Calculated properties

At the r2SCAN level, BiSnTi (Fddd, orthorhombic) shows a reflectance at a wavelength of 450 nm of 53 %, a reflectance at a wavelength of 550 nm of 53 %, a reflectance at a wavelength of 633 nm of 57 % and a reflectance at a wavelength of 650 nm of 57 %.
According to r2SCAN, beta-palladium monohydride has a reflectance at a wavelength of 450 nm of 40 %, a reflectance at a wavelength of 550 nm of 50 %, a reflectance at a wavelength of 633 nm of 58 % and a reflectance at a wavelength of 650 nm of 59 %.
At the r2SCAN level, Nb₂TaHf (Fm3̄m, cubic) shows a reflectance at a wavelength of 450 nm of 41 %, a reflectance at a wavelength of 550 nm of 40 %, a reflectance at a wavelength of 633 nm of 67 % and a reflectance at a wavelength of 650 nm of 71 %.
At the r2SCAN level, calcium monosilicide (Pnma, orthorhombic) shows a reflectance at a wavelength of 450 nm of 35 %, a reflectance at a wavelength of 550 nm of 48 %, a reflectance at a wavelength of 633 nm of 40 % and a reflectance at a wavelength of 650 nm of 38 %.
According to r2SCAN, Nb₂TiB₂ (P4/mbm, tetragonal) has a reflectance at a wavelength of 450 nm of 50 %, a reflectance at a wavelength of 550 nm of 55 %, a reflectance at a wavelength of 633 nm of 56 % and a reflectance at a wavelength of 650 nm of 55 %.
At the r2SCAN level, Cu₃Ir₂La₃ (Cmcm, orthorhombic) shows a reflectance at a wavelength of 450 nm of 53 %, a reflectance at a wavelength of 550 nm of 52 %, a reflectance at a wavelength of 633 nm of 53 % and a reflectance at a wavelength of 650 nm of 53 %.
At the r²SCAN+rVV10 level, Sr3Sc2Bi4 (C2/m) shows a reflectance at a wavelength of 450 nm of 35 %, a reflectance at a wavelength of 550 nm of 38 %, a reflectance at a wavelength of 633 nm of 35 % and a reflectance at a wavelength of 650 nm of 35 %.
At the r2SCAN level, La2RhCu3Ge4 (P-4m2) shows a reflectance at a wavelength of 450 nm of 49 %, a reflectance at a wavelength of 550 nm of 52 %, a reflectance at a wavelength of 633 nm of 52 % and a reflectance at a wavelength of 650 nm of 52 %.
According to r2SCAN, Pd₆Ba₂SiP (R3̄m, rhombohedral) has a reflectance at a wavelength of 450 nm of 47 %, a reflectance at a wavelength of 550 nm of 46 %, a reflectance at a wavelength of 633 nm of 46 % and a reflectance at a wavelength of 650 nm of 45 %.
According to r²SCAN+rVV10, Te₃Se (Im3̄m, cubic) has a reflectance at a wavelength of 450 nm of 96 %, a reflectance at a wavelength of 550 nm of 96 %, a reflectance at a wavelength of 633 nm of 97 % and a reflectance at a wavelength of 650 nm of 97 %.
According to r2SCAN, Al₁₁Zr₅ (P4mm, tetragonal) has a reflectance at a wavelength of 450 nm of 53 %, a reflectance at a wavelength of 550 nm of 55 %, a reflectance at a wavelength of 633 nm of 56 % and a reflectance at a wavelength of 650 nm of 56 %.
According to r2SCAN, Ga₃PdCo₂ (P4/mmm, tetragonal) has a reflectance at a wavelength of 450 nm of 42 %, a reflectance at a wavelength of 550 nm of 41 %, a reflectance at a wavelength of 633 nm of 42 % and a reflectance at a wavelength of 650 nm of 42 %.